Computed values

HfMoCN (No. 156) was studied in GGA-PBE, where its density of states within about 0.2 eV of the Fermi level equals 0.355 states/eV per atom and its mean Fermi velocity equals 3.575 10⁵ m/s. the Ti3AlN4 (11-20) surface (No. 156) (film thickness 4.8 Å) was studied in GGA-PBEsol, where its density of states within about 0.2 eV of the Fermi level equals 0.365 states/eV per atom. Within LDA (VWN), the bcc Cr (111) surface (film thickness 5.7 Å) (remark: doubtful) is found to have a density of states within about 0.2 eV of the Fermi level of 1.171 states/eV per atom. rock-salt NiH was studied in GGA-PBEsol, where its density of states within about 0.2 eV of the Fermi level equals 0.422 states/eV per atom and its mean Fermi velocity equals 4.089 10⁵ m/s. Within WC, a film with its surfaces parallel to the (110) planes of RuRhAl2 (~10 Å thick, outermost Al replaced by Ti) is found to have a density of states within about 0.2 eV of the Fermi level of 0.651 states/eV per atom. A (111) film of Fe3Pt (about 9 Å thick, with Os for the outermost Fe) was studied in GGA-PBEsol, where its density of states within about 0.2 eV of the Fermi level equals 1.083 states/eV per atom, its spin polarisation near the Fermi level equals 8.33 % and its largest spin moment on one atom equals 2.418 μB. Within PW91, the (001) surface of InTe (Fm-3m) (18.9 Å film) is found to have a density of states within about 0.2 eV of the Fermi level of 0.471 states/eV per atom. the InBi (10-10) surface (No. 194) (film thickness 3.6 Å) was studied in PBE+D3(BJ) (remark: doubtful), where its density of states within about 0.2 eV of the Fermi level equals 0.500 states/eV per atom. the Ti3O5 (001) surface (No. 63) (film thickness 9.7 Å) was studied in GGA-PBE, where its density of states within about 0.2 eV of the Fermi level equals 0.461 states/eV per atom. the LiMgPdHg (110) surface (No. 216) (film thickness 4.6 Å) was studied in GGA-PBE, where its density of states within about 0.2 eV of the Fermi level equals 0.318 states/eV per atom. CaBi2 (Cmcm) was studied in DFT-LDA, where its density of states within about 0.2 eV of the Fermi level equals 0.359 states/eV per atom. the Cu3Sn (100) surface (No. 59) (film thickness 6.5 Å) was studied in GGA-PBE, where its density of states within about 0.2 eV of the Fermi level equals 0.375 states/eV per atom. The (11-20) surface of AuGaAl (R-3m) (4.3 Å film) was studied in GGA-PBE (remark: doubtful), where its density of states within about 0.2 eV of the Fermi level equals 0.470 states/eV per atom. Within rev-vdW-DF2, TiTe2 (No. 160) (remark: doubtful) is found to have a density of states within about 0.2 eV of the Fermi level of 0.538 states/eV per atom. Within r²SCAN, the NiTeSe (11-20) surface (No. 156) (film thickness 9.3 Å) is found to have a density of states within about 0.2 eV of the Fermi level of 0.440 states/eV per atom. the InGa (110) surface (No. 221) (film thickness 12.5 Å) was studied in DFT-LDA (remark: doubtful), where its density of states within about 0.2 eV of the Fermi level equals 0.506 states/eV per atom. the HfZrC2 (110) surface (No. 123) (film thickness 4.6 Å) was studied in DFT-LDA (remark: doubtful: the k-mesh, or the interpolation on it, may be too coarse), where its density of states within about 0.2 eV of the Fermi level equals 0.073 states/eV per atom. Within GGA-PBEsol, the (100) surface of Y2AlSnGe2 (C2/m) (20.8 Å film) is found to have a density of states within about 0.2 eV of the Fermi level of 0.445 states/eV per atom. The (100) facet of permingeatite (Cu3SbSe4) (film thickness 11.3 Å) was studied in r²SCAN (remark: doubtful: the cell's symmetry or starting geometry may have kept it from a lower structure), where its density of states within about 0.2 eV of the Fermi level equals 0.519 states/eV per atom. Within optB86b-vdW, the TiTaSi2 (11-20) surface (No. 166) (film thickness 7.2 Å) is found to have a density of states within about 0.2 eV of the Fermi level of 0.800 states/eV per atom. the ZnAg3 (0001) surface (No. 194) (film thickness 9.3 Å) was studied in r²SCAN (remark: doubtful), where its density of states within about 0.2 eV of the Fermi level equals 0.314 states/eV per atom. the EuSrO2 (110) surface (No. 123) (film thickness 5.1 Å) was studied in GGA-PBE (remark: doubtful), where its density of states within about 0.2 eV of the Fermi level equals 0.861 states/eV per atom and its spin polarisation near the Fermi level equals 84.28 %. Within rev-vdW-DF2, an atomically thin sheet of HfTiSe2Te2 (No. 6) (1L) is found to have a density of states within about 0.2 eV of the Fermi level of 0.333 states/eV per atom. Within GGA-PBEsol, the KNi2Se2 (100) surface (No. 139) (film thickness 7.8 Å) is found to have a density of states within about 0.2 eV of the Fermi level of 0.995 states/eV per atom.